| Compound | Symmetry | Method | CIE L* | a* coordinate in CIELAB color space | Yellowness (b*) | CIELAB chroma |
|---|---|---|---|---|---|---|
| Pd₃HfMg₂ | Cmmm | r2SCAN meta-GGA | 83 | -1 | 10 | 11 |